crystal & symmetry & system & theory & remark & result \\
\hline
As$_{7}$La$_{2}$SbSc$_{6}$ & Imm2 & - & SevenNet-l3i5 (machine-learned potential) & without LO-TO splitting & highest Γ-point phonon frequency 256 cm-1 \\
Ge$_{4}$SeSn$_{2}$Te$_{5}$ & P3m1 & - & r2SCANh & - & theoretical direct gap E$_{g}$,dir 0.651 eV \\
AsTlF6 & R-3 & - & ωB97X & - & theoretical band gap 6.90 eV \\
Al$_{2}$Ga$_{2}$Yb & I4/mmm & - & r2SCAN-L & - & formation energy from the elements -0.44 eV atom⁻¹ \\
MgCd3SSe3 & P3m1 & - & HSE06 & - & length of lattice vector a 4.271 Å; unit-cell edge length c 13.90 Å; theoretical density 4.769 g cm⁻³; average nearest-neighbor distance ⟨d$_{NN}$⟩ 2.589 Å; minimum first-shell coordination distance d$_{min}$ of S 2.553 Å; largest S–ligand distance in the first coordination shell 2.582 Å \\
LiTiNO & Pmmn & - & PBEsol & - & volume 9.0 Å3/atom \\
ScSn$_{4}$Ta$_{2}$ & I4/mmm & - & PBEsol & without LO-TO splitting & highest Γ-point phonon frequency 200 cm-1 \\
AlAsP$_{2}$Sb$_{2}$ & I4/mmm & - & HSE06 & - & theoretical band gap 0.00 eV \\
As$_{2}$La$_{2}$Pd & P6$_{3}$/mmc & under 0.5 GPa pressure & HSE06 & - & theoretical band gap 0.00 eV \\
CrPt$_{3}$Se$_{8}$ & C2/m & - & r2SCAN+rVV10 & doubtful: it includes the strain energy of another functional's geometry & formation energy from the elements -0.49 eV atom⁻¹ \\
S$_{6}$SnTaTi & P3m1 & -0.5% [11$\bar{2}$0] uniaxial strain & optB88-vdW & - & volume 20.8 Å3/atom \\
Se$_{4}$Te$_{2}$VW$_{2}$ & P3m1 & - & PBEsol+DMFT & - & theoretical band gap 0.00 eV \\
C6F4S4 & P21/c & - & r2SCAN+D3(BJ) & - & directional harmonic mean hole mass ⟨1/m$_{h}$*⟩⁻¹ 1.927 m_e \\
orthorhombic KNbO$_{3}$ & - & under +1.5% shear between [001] and [100] & PBEsol & doubtful: the cells may differ in a second way, such as a distortion that only some of them made, so their differences needn't come from the stated change & average electron effective mass 0.51 m_e \\
In2O & R-3m & - & LDA & - & volume 18.7 Å3/atom \\
MoO$_{8}$Ta$_{2}$ & Cmmm & - & PET-OMAD-S (machine-learned potential) & without LO-TO splitting & highest Γ-point phonon frequency 936 cm-1 \\